Calculated properties

compound & space group & system & theory & result \\
\hline
In$_{5}$Sr (100) surface & Cmmm, #65 & d$_{slab}$ = 9.4 Å & r2SCAN meta-GGA & N(E) within ~0.2 eV of E$_{F}$ 0.538 states/eV per atom \\
Al$_{3}$Pt$_{2}$Rh (110) surface & P4/mmm, #123 & d$_{slab}$ = 8.2 Å & GGA-PBEsol & N(E) within ~0.2 eV of E$_{F}$ 0.366 states/eV per atom \\
IrTiGe (11$\bar{2}$0) surface & P$\bar{6}$m2, #187 & d$_{slab}$ = 10.6 Å & r2SCAN meta-GGA & N(E) within ~0.2 eV of E$_{F}$ 0.880 states/eV per atom \\
NbVO$_{4}$ (100) surface & Cmm2, #35 & d$_{slab}$ = 6.6 Å & GGA-PBEsol & N(E) within ~0.2 eV of E$_{F}$ 0.394 states/eV per atom; spin polarization around the Fermi energy 50.95 %; largest single-site spin moment (m$_{max}$) 1.060 μB \\
Al$_{2}$Pd$_{5}$ (001) surface & C2/c, #15 & d$_{slab}$ = 7.1 Å & AM05 & N(E) within ~0.2 eV of E$_{F}$ 0.363 states/eV per atom \\
Sn$_{2}$TaTi$_{3}$ (10$\bar{1}$0) surface & P$\bar{3}$m1, #164 & d$_{slab}$ = 12.1 Å & r2SCAN meta-GGA & N(E) within ~0.2 eV of E$_{F}$ 0.871 states/eV per atom \\
CuScMg$_{2}$ & I4/mmm, #139 & - & r2SCAN meta-GGA & N(E) within ~0.2 eV of E$_{F}$ 0.668 states/eV per atom \\
AlZn$_{3}$Ca$_{2}$ (10$\bar{1}$0) surface & P6$_{3}$/mmc, #194 & d$_{slab}$ = 9.6 Å & GGA-PBEsol & N(E) within ~0.2 eV of E$_{F}$ 0.423 states/eV per atom \\
Rh$_{2}$NdP$_{2}$ & P4/nmm, #129 & - & BEEF-vdW & N(E) within ~0.2 eV of E$_{F}$ 0.689 states/eV per atom; spin polarization around the Fermi energy 23.84 %; largest single-site spin moment (m$_{max}$) 3.062 μB \\
Mg3RuRh2Sn3 & P-62m & (10-10) surface, 13.0 Å film & r²SCAN+D3(BJ)-ATM & N(E) within ~0.2 eV of E$_{F}$ 0.502 states/eV per atom \\
Ni$_{2}$PdB (001) surface & Cmcm, #63 & d$_{slab}$ = 10.0 Å & HSE06 hybrid DFT & N(E) within ~0.2 eV of E$_{F}$ 0.355 states/eV per atom \\
AlYSi (110) surface & I4$_{1}$md, #109 & d$_{slab}$ = 4.3 Å & r²SCAN+SOC & N(E) within ~0.2 eV of E$_{F}$ 0.338 states/eV per atom \\
Zn$_{2}$Hf$_{3}$ (101) surface & P4/mmm, #123 & d$_{slab}$ = 9.5 Å & r2SCAN meta-GGA & N(E) within ~0.2 eV of E$_{F}$ 0.782 states/eV per atom \\
PdMoHf$_{4}$ (110) surface & P4/mmm, #123 & d$_{slab}$ = 11.7 Å & HSE06 hybrid DFT & N(E) within ~0.2 eV of E$_{F}$ 0.895 states/eV per atom \\
InCuPtMg (110) surface & F$\bar{4}$3m, #216 & d$_{slab}$ = 4.5 Å & DFT-LDA & N(E) within ~0.2 eV of E$_{F}$ 0.497 states/eV per atom \\
VHfO$_{4}$ (010) surface & P2/c, #13 & d$_{slab}$ = 5.1 Å & LDA+SOC & N(E) within ~0.2 eV of E$_{F}$ 0.396 states/eV per atom; largest single-site spin moment (m$_{max}$) 0.879 μB; maximum absolute site-resolved orbital moment m$_{orb}$ 0.062 μB \\